First-principles data

C3BrN (P21/m), at 2 GPa | HSE06+D3 (remark: without LO-TO splitting) | highest zone-center phonon 2398 cm⁻¹
orthorhombic LaYRhGe (Amm2) | DFT-HSE06 (remark: without LO-TO splitting) | highest zone-center phonon 196 cm⁻¹